First-principles data

transition-state theory on r²SCAN+rVV10 gives GaCl3 adsorbed on a full inhibitor layer of (dimethylamino)trimethylsilane (bound by SiMe3(NMe2) + H* → SiC3H9* + C2H7N; 2.5 per nm²), less one molecule per cell, on amorphous HfO₂ surface bearing 6.7 OH groups per nm² (1.19 nm² periodic slab, gas held at 10 Pa) (remark: not checked against measurements; one patch of a glass that a learned potential made; with estimated vibrations) a log10 θeq of the intact molecule at 250 °C, neglecting reactions of 0.0.

transition-state theory on rev-vdW-DF2//r²SCAN+rVV10 gives bis(cyclopentadienyl)dimethylhafnium adsorbed on a full inhibitor layer of trimethoxy(propyl)silane (bound by Si(nPr)(OMe)3 → SiC6H15O3* + ½ H2; 1.9 per nm²) on clean (0001) facet of Ru (1.57 nm² periodic slab, gas held at 10 Pa) (remark: not checked against measurements; with estimated vibrations) a log10 θeq of the intact molecule at 250 °C, neglecting reactions of -9.3.